Calculated properties

Q: What does r2SCAN+rVV10 give for the etch step (*O)2SiF2 + HCl(g) → (*O)SiClF2 + *OH (HCl breaking the Si-O back bond; once the site has reacted with 1 HF) on a-SiO₂ surface at a coverage of 4.1 F nm⁻² (fourfold-coordinated Si, initially 1.56/1.57 Å from its F neighbors and 1.60/1.60 Å from its O neighbors, 1.60 Å bond dissociates, 1.45 nm² simulation cell) (remark: one patch of a glass that a learned potential made; one site of one small amorphous model; the surface is metastable, as it has a lower form)?
A: The equilibrium length of the product's new Si-Cl bond is 2.01 Å and the equilibrium length of the product's new O-H bond is 0.96 Å.

Task: estimate the r2SCAN result for a defect pair of substitutional beryllium on the boron site and substitutional silicon on the boron site in cubic BAs (lowest-energy configuration for each charge state) (remark: not checked against measurements).
Answer: lowest principal elastic dipole moment at charge 0 (positive sign: defect expands the lattice) 16.0 eV, intermediate principal elastic dipole component, charge 0 (sign convention: positive = expansive) 17.2 eV and elastic dipole tensor, max. principal value (q = 0, > 0 for expansion) 17.4 eV

Q: What does r2SCAN+rVV10 give for free-standing TiO₂ in the rutile structure (P42/mnm, (110) slab, thickness = 6 cation layers) (2×1 cell, bare, 2 Nd on Ti sites and 1 O vacancy per 38 Å² cell, dopants in the middle layers) (remark: not checked against measurements; the k-mesh can miss a band edge; 4f levels left out)?
A: The E_vac − E_VBM at the surface with the higher E_vac is 7.87 eV, the ionization energy of the surface with the lower vacuum level is 7.42 eV, the EA (higher-vacuum-level surface) is 5.66 eV, the EA (lower-vacuum-level face) is 5.20 eV and the theoretical band-gap energy (counting any surface states) is 2.22 eV.

Task: estimate the r2SCAN+rVV10 result for the reaction Zn-O + CH3OH → Zn-OCH3 + H-O of one molecule with one Zn-O bond in amorphous InGaZnO4 (lowest found in a search over such bonds) (remark: this method missed its lab check on reaction energies; a learned potential made the glass; the search is unsure in glasses with a metal; the attacked bond doesn't fully break).
Answer: energy change on reaction, starting from the free gas and the gas-free glass (negative when favoured) 0.08 eV

Q: What does r2SCAN give for the Co_Si substitutional defect at the coincidence-site-lattice interface of Si-terminated CoSi₂(111) and Ti(0001) (1 antisite per 0.86 nm², 7:12 surface-cell coincidence, twist 10.9°, Ti strain -2.2% and -2.2%) (remark: not checked against measurements; an idealized interface, with no sites tried inside the Ti; the partner has distorted; the host has moments that may be an artifact; the interface was relaxed in a higher electronic state; the conductor would break within itself first)?
A: The free-surface segregation energy from a substitutional site in bulk CoSi2 (negative if bound) (antisite atom on the Ti fracture surface) is 0.44 eV.

Task: estimate the DD-PBE0 on HSE06 geometries result for a defect pair of substitutional scandium on the hafnium site and substitutional tungsten on the hafnium site in monoclinic HfO₂ (space group P2₁/c, #14) (charge +2, spin 1/2, about C1 symmetry, nucleus: Hf with 7 O at 2.04 to 2.25 Å, 2.25 Å from the atom with the most spin).
Answer: Voronoi atomic spin population ρ -0.011 electrons

Q: What does RPBE on rescaled r2SCAN geometries give for a free-standing (110) slab, 4.91 nm thick, of Mo (space group Im3̄m, #229) (22 atomic layers thick, [001] transport direction, T = 300 K) (remark: not checked against measurements)?
A: The G_ball/W is 78.3 G₀/nm, the ballistic conductance normalised to cross-sectional area is 1.23 ×10¹⁵ S/m², the ballistic conductance per area normalized to the bulk value is 0.986 and the conductivity normalised by its bulk value at the same constant τ is 0.905.

Q: What does HSE06-D3(BJ)//r2SCAN+rVV10 give for the etch step HBr(g) → Br (on 1 Zr) + H (on 1 O), with the surface's Zr-F and Zr-F formed, and O-Zr and Zr-F parted (HBr splitting its H-Br bond, starting over Zr and O) on ZrO₂(1̄11) (monoclinic), fluorinated, 18.0 F per nm² (1.33 nm² surface cell) (remark: the surface is metastable, as it has a lower form)?
A: The theoretical initial thin-slab band gap including surface states is 5.85 eV, the E_HOMO (slab, before reaction, vs. vacuum) is -10.49 eV, the vacuum-referenced lowest unoccupied eigenvalue of the slab prior to the step is -4.64 eV and the theoretical post-reaction thin-slab bandgap (products adsorbed, surface states included) is 3.93 eV.

Q: What does r2SCAN molecular dynamics give for one impact of a neutral 50 eV Ar atom on NH₂- and NH-terminated a-Si₃N₄ (rearranged structure) (incident 75° off normal, on a line 0.93 Å from H 0.8 Å below the top and 1.55 Å from N 1.4 Å below the top, slab at 0 K, depth measured down from the highest host atom, negative above it) (remark: one trajectory, not a mean; a learned potential made the glass)?
A: The projectile KE after 22.6 fs is 40.48 eV, the projectile KE after 27.2 fs is 41.13 eV, the projectile KE after 54.4 fs is 42.33 eV, the projectile KE after 81.6 fs is 41.69 eV, the projectile KE after 108.7 fs is 41.26 eV and the projectile KE after 135.8 fs is 41.57 eV.

Q: What does HISS give for a defect pair of substitutional lanthanum on the zirconium site and an oxygen vacancy in ordered Hf₀.₅Zr₀.₅O₂ (space group Pc, #7) (O site, 1 Hf + 2 Zr neighbours at a mean 2.11 Å, net moment 1 μB at charge 0 and 0 μB at charge -1) (remark: such values missed their lab check)?
A: The lattice relaxation energy in charge state 0, starting from the relaxed structure of charge state -1 is 0.92 eV, the Huang–Rhys factor for lattice relaxation after the charge-state change -1 → 0, evaluated in charge state 0 is 22, the effective vibrational quantum ħΩ at charge 0 along the generalized coordinate Q between charge states 0 and -1 is 33 meV, the lattice relaxation energy in charge state -1, starting from the relaxed structure of charge state 0 is 0.87 eV, the Huang–Rhys factor for lattice relaxation after the charge-state change 0 → -1, evaluated in charge state -1 is 22 and the effective vibrational quantum ħΩ at charge -1 along the generalized coordinate Q between charge states 0 and -1 is 32 meV.

Q: What does r2SCAN+rVV10 give for the band of the bend of OH bonded to two Al and Ru (mixed with the bend of OH bonded to two Al; the highest in wavenumber of 3 such; one mode per cell) at the reacting site after the step O-H* + RuCp2 → O-Ru(C5H5)* + CpH on hydroxylated (0001) surface of α-Al₂O₃ at a bridging OH coverage of 15.3 nm⁻² (cell area 1.4 nm²) (remark: such values missed their lab check in r2SCAN+rVV10; the product may have lower forms)?
A: The harmonic vibrational frequency is 1100 cm-1 and the ω_harm (D in place of H) is 812 cm-1.

Task: estimate the RPBE//rev-vdW-DF2 result for the reaction CO* → C* + O* on Ir(100).
Answer: energy barrier for the surface reaction from the adsorbed initial state 2.48 eV and ETS relative to the gas-phase reactant 0.61 eV

Q: What does r2SCAN+rVV10 give for the band of the C-C stretch of CH3 bonded to C (the 2nd highest in wavenumber of 3 such; 2 modes per cell) at the reacting site after the step Cu(acac)2 → Cu(acac)* + acac* on clean Ru(0001) (cell area 1.0 nm²) (remark: not checked against measurements; the product may have lower forms)?
A: The IR intensity per cell from the dynamic dipole normal to the surface is 0.8 km/mol.

Q: What does r2SCAN give for a defect pair of substitutional aluminum and interstitial lithium in Ge (at the measured lattice, charge 0, C3v symmetry, local vibrational mode: the 3rd highest of 4, 2-fold degenerate)?
A: The KE(defect Al)/KE(mode) is 0.61, the largest single-atom fractional contribution to the mode kinetic energy among the 3 Ge neighbors 2.48 Å away from the Al of the defect is 0.08, the kinetic energy fraction of the mode localized on the 2nd largest contributor of the 3 Ge neighbors at 2.48 Å from the defect Al is 0.08, the 3rd largest fractional contribution to the mode kinetic energy among the 3 Ge neighbors 2.48 Å away from the Al of the defect is 0.08, the KE(defect Li)/KE(mode) is 0.05 and the kinetic energy fraction of the mode localized on the larger contributor of the 2 Ge neighbors at 2.55 Å from the defect Li is 0.02.

Q: What does r2SCAN ΔSCF give for a defect pair of substitutional hafnium on the yttrium site and an oxygen vacancy in cubic Y₂O₃ (space group Ia3̄, #206) (charge -1, on the Y site with 6 O at 2.25 to 2.33 Å, atom: Y with 5 O at 2.26 to 2.33 Å, 2.3 Å from the defect) (remark: such values missed their lab check, which had only other elements; less sure, as charge may have moved towards the hole)?
A: The Y 3d binding energy shift with respect to the corresponding site in the pristine bulk is -0.99 eV, the Y 3d binding energy minus its site-averaged value in the defect-free lattice is -0.91 eV and the final-state term of the Y 3d CLS (referenced to the equivalent site in the defect-free bulk) is -0.86 eV.

Q: What does HSE06 on r2SCAN geometries give for an O atom (bonded to 2 Ga and 1 Zn; 2.94 Å from the defect) at interstitial H (charge -1; as H on metal; nearest metals Ga at 1.5 Å, Ga at 3.3 Å, Zn at 3.3 Å, Ga at 3.3 Å and Ga at 3.4 Å) in amorphous Ga-Zn oxide (Ga:Zn = 2:1) (remark: such values missed their lab check; a learned potential made the glass; usually not the lowest form at this charge; includes a lasting rearrangement of the glass)?
A: The ¹⁷O quadrupole coupling C_Q (eQV_zz/h) is 5.85 MHz.